First-principles data

Within r2SCAN ΔSCF, an In atom (with a share of the trapped electrons; neighbours O at 2.08, 2.35, 2.35 and 2.48 Å; nearest metal In at 2.87 Å; 2.06 Å from the defect) at an O vacancy holding one H (charge -1; as H on metal; the missing O was bonded to 3 In; nearest metals In at 2.1 Å, In at 2.1 Å, In at 2.2 Å, Ga at 3.3 Å and In at 3.3 Å) in amorphous indium gallium zinc oxide with an atomic ratio of In:Ga:Zn = 2:1:2 (remark: not checked against measurements; a learned potential made the glass; metals trap two of the electrons, and in HSE06 such forms are almost never as stable as charge +1; without the cell's charged background, about 0.2 eV higher per unit of positive charge) is found to have a core-level In 3d binding-energy shift (relative to its element's mean in the defect-free film) of -0.10 eV. An In atom (with a share of the trapped electrons; neighbours O at 2.08, 2.15, 2.26 and 2.31 Å; nearest metal In at 2.87 Å; 2.76 Å from the defect) at interstitial H (charge -1; as a hydroxyl; nearest metals Zn at 2.5 Å, Zn at 2.6 Å, Zn at 2.7 Å, In at 2.8 Å and Zn at 3.0 Å) in a-InZnO (In:Zn = 1:1) was studied in HSE06 ΔSCF on r2SCAN geometries (remark: not checked against measurements; a learned potential made the glass; it may ionize in a larger cell; metals trap two of the electrons, and in HSE06 such forms are almost never as stable as charge +1; includes a lasting rearrangement of the glass; without the cell's charged background, about 0.2 eV higher per unit of positive charge), where its core-level In 3d binding-energy shift (relative to its element's mean in the defect-free film) equals -1.05 eV. An In atom (bonded to 6 O at 2.06 to 2.37 Å; 7.0 Å into the amorphous In2O3 from the interface) in a stack of amorphous HfO2 on amorphous In2O3 was studied in PBEsol ΔSCF on HSE06 geometries (remark: atoms' shifts narrowly missed their lab check; one small model of the interface), where its core-level In 3d binding-energy shift (relative to the mean line inside the amorphous In2O3) equals 0.03 eV, its initial-state part of the In 3d shift (relative to the mean line inside the amorphous In2O3) equals 0.03 eV and its final-state (screening) part of the In 3d shift (relative to the mean line inside the amorphous In2O3) equals 0.00 eV. An In atom (neighbours O at 2.11, 2.21, 2.22, 2.34 and 2.46 Å; H at 1.84 Å; nearest metal In at 3.36 Å; 1.84 Å from the defect) at an O vacancy holding two H (charge 0; as two H on metals; the missing O was bonded to 3 In; nearest metals In at 1.7 Å, In at 2.3 Å, In at 2.3 Å, In at 3.1 Å and In at 3.6 Å) in amorphous indium gallium zinc oxide with an atomic ratio of In:Ga:Zn = 10:1:1 was studied in r2SCAN ΔSCF (remark: not checked against measurements; a learned potential made the glass), where its core-level In 3d binding-energy shift (relative to its element's mean in the defect-free film) equals 0.30 eV. An In atom (bonded to 4 O at 2.08 to 2.29 Å and 1 In at 3.00 Å; 2.0 Å from the defect's centre; 6.0 Å into the amorphous InGaZnO4 from the interface) at an O vacancy (charge 0; 6.4 Å into the amorphous InGaZnO4 from the interface) in a stack of amorphous Al2O3 on amorphous InGaZnO4 was studied in HSE06 ΔSCF (remark: atoms' shifts narrowly missed their lab check; one small model of the interface), where its core-level In 3d binding-energy shift (relative to the same atom without the defect) equals -0.39 eV. Within LAK ΔSCF on r2SCAN geometries, an In atom (with a share of the trapped electrons; neighbours O at 2.04 and 2.19 Å; nearest metal In at 2.86 Å; 1.75 Å from the defect) at an O vacancy (charge 0; the missing O was bonded to 2 In and 2 Zn; nearest metals In at 1.8 Å, In at 2.2 Å, Zn at 2.5 Å and Zn at 2.6 Å) in a-InGaZnO<sub>4</sub> at a low density of 5.24 g/cm³ (remark: not checked against measurements; a learned potential made the glass) is found to have a core-level In 3d binding-energy shift (relative to its element's mean in the defect-free film) of 0.70 eV. An In atom (with a share of the trapped electrons; neighbours O at 2.09, 2.16, 2.24 and 2.26 Å; nearest metal In at 3.11 Å; 2.04 Å from the defect) at an O vacancy (charge 0; the missing O was bonded to 3 In; nearest metals In at 1.7 Å, In at 2.0 Å, In at 2.6 Å, In at 3.8 Å and In at 3.8 Å) in amorphous In<sub>2</sub>O<sub>3</sub> was studied in HSE06 ΔSCF on r2SCAN geometries (remark: not checked against measurements; a learned potential made the glass; it may ionize in a larger cell), where its core-level In 3d binding-energy shift (relative to its element's mean in the defect-free film) equals -0.36 eV. An In atom (neighbours O at 2.13, 2.14, 2.15, 2.24, 2.25 and 2.41 Å; nearest metal Ga at 3.04 Å) in amorphous indium gallium zinc oxide with an atomic ratio of In:Ga:Zn = 4:2:3 (non-defective cell, melt-quench realization 6) was studied in r2SCAN ΔSCF (remark: not checked against measurements; a learned potential made the glass), where its core-level In 3d binding-energy shift (relative to its element's mean in the defect-free film) equals 0.31 eV. Within HSE06 ΔSCF on r2SCAN geometries, an In atom (with a share of the trapped electrons; neighbours O at 2.13, 2.23, 2.26 and 2.34 Å; nearest metal In at 2.85 Å; 2.78 Å from the defect) at interstitial H (charge -1; as a hydroxyl; nearest metals Zn at 2.6 Å, Ga at 2.6 Å, In at 2.8 Å, Ga at 2.9 Å and Zn at 3.3 Å) in amorphous In-Ga-Zn oxide (In:Ga:Zn = 3:2:1) (remark: not checked against measurements; a learned potential made the glass; metals trap two of the electrons, and in HSE06 such forms are almost never as stable as charge +1; includes a lasting rearrangement of the glass; without the cell's charged background, about 0.2 eV higher per unit of positive charge) is found to have a core-level In 3d binding-energy shift (relative to its element's mean in the defect-free film) of -0.47 eV. Within LAK ΔSCF on r2SCAN geometries, an In atom (neighbours O at 2.11, 2.13, 2.21, 2.22, 2.39 and 2.40 Å; nearest metal Ga at 3.10 Å) in amorphous indium gallium zinc oxide with an atomic ratio of In:Ga:Zn = 2:2:1 (non-defective cell, melt-quench realization 3) (remark: not checked against measurements; a learned potential made the glass) is found to have a core-level In 3d binding-energy shift (relative to its element's mean in the defect-free film) of 0.24 eV. An In atom (neighbours O at 2.04, 2.11, 2.13, 2.16, 2.17 and 2.54 Å; nearest metal Zn at 3.16 Å; 3.64 Å from the defect) at an O vacancy (charge +2; the missing O was bonded to 1 In and 2 Ga; nearest metals Ga at 2.3 Å, In at 2.5 Å, Ga at 2.6 Å, In at 3.1 Å and In at 3.6 Å) in amorphous indium gallium zinc oxide with an atomic ratio of In:Ga:Zn = 2:1:1 was studied in LAK ΔSCF on r2SCAN geometries (remark: not checked against measurements; a learned potential made the glass; without the cell's charged background, about 0.2 eV higher per unit of positive charge), where its core-level In 3d binding-energy shift (relative to its element's mean in the defect-free film) equals -0.81 eV. A metal with a share of the trapped electrons at an O vacancy (charge 0) in amorphous indium gallium zinc oxide with an atomic ratio of In:Ga:Zn = 3:1:1 was studied in HSE06 ΔSCF on r2SCAN geometries (remark: not checked against measurements; a learned potential made the glass; some sites may ionize in a larger cell; some sites include a lasting rearrangement of the glass), where its core-level In 3d binding-energy shift (relative to its element's mean in the defect-free film, mean over 20 sites where that is In) equals -0.33 eV, its core-level In 3d binding-energy shift (relative to its element's mean in the defect-free film, lowest of 20 sites where that is In) equals -0.93 eV, its core-level In 3d binding-energy shift (relative to its element's mean in the defect-free film, highest of 20 sites where that is In) equals 0.06 eV, its scatter (1σ) of the core-level In 3d binding-energy shift (over 20 sites where that is In) equals 0.29 eV, its core-level In 3d binding-energy shift (relative to its element's mean in the defect-free film, mean over the 15 sites where it's bonded to 4 O) equals -0.32 eV and its core-level In 3d binding-energy shift (relative to its element's mean in the defect-free film, mean over the 3 sites where it's bonded to 5 O) equals -0.55 eV. An In atom (with a share of the trapped electrons; neighbours O at 2.09, 2.12 and 2.21 Å; nearest metal Ga at 2.56 Å; 6.19 Å from the defect) at interstitial H (charge -1; as a hydroxyl; nearest metals Zn at 2.3 Å, Ga at 2.4 Å, Zn at 2.9 Å, In at 2.9 Å and Ga at 3.0 Å) in amorphous indium gallium zinc oxide with an atomic ratio of In:Ga:Zn = 1:2:1 was studied in r2SCAN ΔSCF (remark: not checked against measurements; a learned potential made the glass; metals trap two of the electrons, and in HSE06 such forms are almost never as stable as charge +1; includes a lasting rearrangement of the glass; without the cell's charged background, about 0.2 eV higher per unit of positive charge), where its core-level In 3d binding-energy shift (relative to its element's mean in the defect-free film) equals -0.10 eV. Within r2SCAN ΔSCF, an In atom (with a share of the trapped electrons; neighbours O at 2.11, 2.19, 2.30 and 2.46 Å; nearest metal In at 2.93 Å; 3.68 Å from the defect) at interstitial H (charge -1; as a hydroxyl; nearest metals Ga at 2.3 Å, In at 2.5 Å, In at 2.7 Å, In at 2.7 Å and In at 2.9 Å) in a-InGaO (In:Ga = 1:1) (remark: not checked against measurements; a learned potential made the glass; metals trap two of the electrons, and in HSE06 such forms are almost never as stable as charge +1; without the cell's charged background, about 0.2 eV higher per unit of positive charge) is found to have a core-level In 3d binding-energy shift (relative to its element's mean in the defect-free film) of -0.61 eV. An In atom (neighbours O at 2.09, 2.13, 2.18, 2.18 and 2.18 Å; H at 1.87 Å; nearest metal In at 3.13 Å; 1.87 Å from the defect) at an O vacancy holding one H (charge -1; as H on metal; the missing O was bonded to 3 In; nearest metals In at 1.9 Å, In at 2.0 Å, In at 2.4 Å, In at 2.7 Å and Zn at 4.0 Å) in a-InZnO (In:Zn = 5:1) was studied in r2SCAN ΔSCF (remark: not checked against measurements; a learned potential made the glass; the structure isn't a minimum in HSE06; it may ionize in a larger cell; metals trap two of the electrons, and in HSE06 such forms are almost never as stable as charge +1; without the cell's charged background, about 0.2 eV higher per unit of positive charge), where its core-level In 3d binding-energy shift (relative to its element's mean in the defect-free film) equals -0.62 eV. Within r2SCAN ΔSCF, an In atom (neighbours O at 2.03, 2.14, 2.34 and 2.59 Å; H at 1.73 Å; nearest metal Zn at 3.16 Å; 1.73 Å from the defect) at an O vacancy holding one H (charge -1; as H on metal; the missing O was bonded to 1 In and 2 Zn; nearest metals Zn at 1.8 Å, In at 2.1 Å, Zn at 2.8 Å, Zn at 2.8 Å and Zn at 3.0 Å) in amorphous In-Ga-Zn oxide (In:Ga:Zn = 1:3:6) (remark: not checked against measurements; a learned potential made the glass; it may ionize in a larger cell; metals trap two of the electrons, and in HSE06 such forms are almost never as stable as charge +1; without the cell's charged background, about 0.2 eV higher per unit of positive charge) is found to have a core-level In 3d binding-energy shift (relative to its element's mean in the defect-free film) of 0.04 eV. Within HSE06 ΔSCF on r2SCAN geometries, an In atom (with a share of the trapped electrons; neighbours O at 2.19, 2.19 and 2.23 Å; H at 2.33 Å; nearest metal In at 3.02 Å; 2.1 Å from the defect) at an O vacancy holding one H (charge -1; as H on metal; the missing O was bonded to 2 In, 1 Ga and 1 Zn; nearest metals Zn at 1.9 Å, Ga at 2.0 Å, In at 2.1 Å, In at 2.4 Å and Ga at 3.4 Å) in amorphous indium gallium zinc oxide with an atomic ratio of In:Ga:Zn = 3:1:2 (remark: not checked against measurements; a learned potential made the glass; it may ionize in a larger cell; metals trap two of the electrons, and in HSE06 such forms are almost never as stable as charge +1; without the cell's charged background, about 0.2 eV higher per unit of positive charge) is found to have a core-level In 3d binding-energy shift (relative to its element's mean in the defect-free film) of -0.48 eV. An In atom (neighbours O at 2.08, 2.10, 2.14, 2.16 and 2.25 Å; nearest metal In at 3.16 Å; 2.79 Å from the defect) at interstitial H (charge +1; as a hydroxyl; nearest metals Zn at 2.4 Å, In at 2.8 Å, Zn at 2.8 Å, Zn at 2.8 Å and In at 2.9 Å) in a-InZnO (In:Zn = 1:5) was studied in r2SCAN ΔSCF (remark: not checked against measurements; a learned potential made the glass; includes a lasting rearrangement of the glass; without the cell's charged background, about 0.2 eV higher per unit of positive charge), where its core-level In 3d binding-energy shift (relative to its element's mean in the defect-free film) equals -0.05 eV. Within r2SCAN ΔSCF, an In atom (neighbours O at 2.06, 2.18, 2.21, 2.34 and 2.52 Å; H at 1.76 Å; nearest metal Ga at 3.25 Å; 1.76 Å from the defect) at interstitial H (charge -1; as H on metal; nearest metals In at 1.8 Å, In at 2.2 Å, Ga at 2.3 Å, In at 2.6 Å and Ga at 3.5 Å) in amorphous In-Ga oxide (In:Ga = 2:1) (remark: not checked against measurements; a learned potential made the glass; usually not the lowest form at this charge; without the cell's charged background, about 0.2 eV higher per unit of positive charge) is found to have a core-level In 3d binding-energy shift (relative to its element's mean in the defect-free film) of -0.06 eV. Within r2SCAN ΔSCF, an In atom (neighbours O at 2.04, 2.12, 2.23 and 2.28 Å; H at 1.86 Å; nearest metal Zn at 3.09 Å; 1.86 Å from the defect) at an O vacancy holding two H (charge 0; as two H on metals; the missing O was bonded to 3 In and 1 Zn; nearest metals In at 1.9 Å, In at 2.5 Å, In at 2.5 Å, Zn at 2.6 Å and In at 3.6 Å) in amorphous indium gallium zinc oxide with an atomic ratio of In:Ga:Zn = 5:1:3 (remark: not checked against measurements; a learned potential made the glass) is found to have a core-level In 3d binding-energy shift (relative to its element's mean in the defect-free film) of 0.30 eV. An In atom (with a share of the trapped electrons; neighbours O at 2.13, 2.24 and 2.26 Å; nearest metal Zn at 2.66 Å; 2.48 Å from the defect) at interstitial H (charge -1; as a hydroxyl; nearest metals Zn at 2.4 Å, Zn at 2.4 Å, In at 2.5 Å, In at 2.6 Å and Zn at 3.4 Å) in amorphous In-Zn oxide (In:Zn = 1:3) was studied in LAK ΔSCF on r2SCAN geometries (remark: not checked against measurements; a learned potential made the glass; it may ionize in a larger cell; metals trap two of the electrons, and in HSE06 such forms are almost never as stable as charge +1; without the cell's charged background, about 0.2 eV higher per unit of positive charge), where its core-level In 3d binding-energy shift (relative to its element's mean in the defect-free film) equals -0.60 eV. An In atom (neighbours O at 2.13, 2.15, 2.18, 2.19 and 2.46 Å; H at 1.86 Å; nearest metal Zn at 3.10 Å; 1.86 Å from the defect) at interstitial H (charge -1; as H on metal; nearest metals In at 1.9 Å, In at 1.9 Å, In at 3.1 Å, Zn at 3.1 Å and Zn at 3.2 Å) in a-InZnO (In:Zn = 1:2) was studied in r2SCAN ΔSCF (remark: not checked against measurements; a learned potential made the glass; usually not the lowest form at this charge; without the cell's charged background, about 0.2 eV higher per unit of positive charge), where its core-level In 3d binding-energy shift (relative to its element's mean in the defect-free film) equals 0.10 eV. An In atom (with a share of the trapped electrons; neighbours O at 2.07, 2.13, 2.18 and 2.28 Å; nearest metal Ga at 2.70 Å; 1.83 Å from the defect) at an O vacancy (charge 0; the missing O was bonded to 2 In, 1 Ga and 1 Zn; nearest metals Ga at 1.6 Å, In at 1.8 Å, Zn at 2.3 Å, In at 2.7 Å and In at 3.5 Å) in amorphous indium gallium zinc oxide with an atomic ratio of In:Ga:Zn = 5:1:6 was studied in HSE06 ΔSCF on r2SCAN geometries (remark: not checked against measurements; a learned potential made the glass), where its core-level In 3d binding-energy shift (relative to its element's mean in the defect-free film) equals -0.34 eV. Within r2SCAN ΔSCF, an In atom (with a share of the trapped electrons; neighbours O at 2.14, 2.17, 2.22 and 2.24 Å; nearest metal In at 2.90 Å; 4.18 Å from the defect) at interstitial H (charge -1; as a hydroxyl; nearest metals Zn at 2.2 Å, Zn at 2.7 Å, In at 2.7 Å, Zn at 2.7 Å and Zn at 2.8 Å) in amorphous indium gallium zinc oxide with an atomic ratio of In:Ga:Zn = 1:1:4 (remark: not checked against measurements; a learned potential made the glass; it may ionize in a larger cell; metals trap two of the electrons, and in HSE06 such forms are almost never as stable as charge +1; without the cell's charged background, about 0.2 eV higher per unit of positive charge) is found to have a core-level In 3d binding-energy shift (relative to its element's mean in the defect-free film) of -0.66 eV. Within LAK ΔSCF on r2SCAN geometries, an In atom (with a share of the trapped electrons; neighbours O at 2.14, 2.21 and 2.30 Å; nearest metal Zn at 2.83 Å; 2.73 Å from the defect) at interstitial H (charge -1; as a hydroxyl; nearest metals Zn at 2.5 Å, Zn at 2.5 Å, Zn at 2.6 Å, In at 2.7 Å and In at 2.7 Å) in amorphous indium gallium zinc oxide with an atomic ratio of In:Ga:Zn = 2:1:3 (remark: not checked against measurements; a learned potential made the glass; metals trap two of the electrons, and in HSE06 such forms are almost never as stable as charge +1; includes a lasting rearrangement of the glass; without the cell's charged background, about 0.2 eV higher per unit of positive charge) is found to have a core-level In 3d binding-energy shift (relative to its element's mean in the defect-free film) of -0.39 eV. The nearest metal to an H on metal at interstitial H (charge -1) in amorphous indium gallium zinc oxide with an atomic ratio of In:Ga:Zn = 4:1:1 was studied in LAK ΔSCF on r2SCAN geometries (remark: not checked against measurements; a learned potential made the glass; without the cell's charged background, about 0.2 eV higher per unit of positive charge; some sites aren't minima in HSE06; some sites include a lasting rearrangement of the glass; most sites probably have a lower form), where its core-level In 3d binding-energy shift (relative to its element's mean in the defect-free film, mean over 11 sites where that is In) equals -0.10 eV, its core-level In 3d binding-energy shift (relative to its element's mean in the defect-free film, lowest of 11 sites where that is In) equals -0.42 eV, its core-level In 3d binding-energy shift (relative to its element's mean in the defect-free film, highest of 11 sites where that is In) equals 0.19 eV, its core-level In 3d binding-energy shift (relative to its element's mean in the defect-free film, mean over the 5 sites where it's bonded to 4 O and 1 H) equals -0.08 eV and its core-level In 3d binding-energy shift (relative to its element's mean in the defect-free film, mean over the 6 sites where it's bonded to 5 O and 1 H) equals -0.12 eV.